Simulation summary

With PET-MAD-S 1.6+D3(BJ) (machine-learned potential), we obtain for PtS2 (P-3m1) (+1.6% biaxial strain in the (0001) plane) (remark: doubtful: it relaxed to a cell whose proportions differ from the given one's by over 8%) a strain energy per atom of 5.453 meV per atom and an average in-plane stress (tensile positive) of 2.968 GPa. Calculations on rhombohedral ordered Sn0.5Ge0.5Te (R-3m, rhombohedral) ((11-20)-plane biaxial strain: +2%, cell clamped out of plane) with GGA-PBEsol yield a strain energy per atom of 8.530 meV per atom and an average in-plane stress (tensile positive) of 2.299 GPa. With PET-MAD-S 1.6 (machine-learned potential), we obtain for rhombohedral ordered CdAl0.5In1.5O4 (R-3m, rhombohedral) (biaxial ε∥ = +1.2%, (0001) plane) a strain energy per atom of 3.164 meV per atom and an average in-plane stress (tensile positive) of 3.225 GPa. With CHGNet 0.3.0 (machine-learned potential), we obtain for tetragonal VNbO4 (P-421m, tetragonal) (biaxial ε∥ = -0.8%, (110) plane) a strain energy per atom of 1.667 meV per atom and an average in-plane stress (tensile positive) of -3.036 GPa. With GFN1-xTB (tight binding), we obtain for trigonal In3AlGa2P6 (P31m, trigonal) (biaxial ε∥ = +1%, (0001) plane) a strain energy per atom of 2.038 meV per atom and an average in-plane stress (tensile positive) of 1.353 GPa. With MACE-MPA-0 (machine-learned potential), we obtain for orthorhombic Nb2C (Pnma, orthorhombic) (+0.8% uniaxial deformation along [010]) a strain energy per atom of 0.659 meV per atom and a uniaxial tensile stress (negative in compression) of 1.874 GPa. With MACE-MPA-0 (machine-learned potential), we obtain for Al2InN3 (Cmc21) (-1.5% biaxial strain in the (001) plane) a strain energy per atom of 6.973 meV per atom and an average in-plane stress (tensile positive) of -6.274 GPa. Calculations on BiSbSeTe2 (R3m) (+2.4% uniaxial strain along [0001], other dimensions held) with PBE+D3(BJ) yield a strain energy per atom of 2.070 meV per atom and a uniaxial tensile stress (negative in compression) of 0.989 GPa.